Within r²SCAN, CaMg3Nb5 (P4mm) is found to have a formation enthalpy of 0.03 eV atom⁻¹.

Pd₂TiTl (#225) was studied in r²SCAN, where its formation enthalpy equals -0.36 eV atom⁻¹.

In₂Ge₃N₄ (#11) was studied in r²SCAN, where its formation enthalpy equals -0.10 eV atom⁻¹.

Cr₇N (#139) was studied in r²SCAN, where its formation enthalpy equals -0.18 eV atom⁻¹.

Within r²SCAN, Sr₂WO₄S (#2) is found to have a formation enthalpy of -2.72 eV atom⁻¹.

Y₂FeNi₉ (#71) was studied in r²SCAN, where its formation enthalpy equals -0.28 eV atom⁻¹.

Within r²SCAN, Ba₂WPN₅ (#6) is found to have a formation enthalpy of -0.98 eV atom⁻¹.

W5AuBi (Pm) was studied in r²SCAN, where its formation enthalpy equals 0.05 eV atom⁻¹.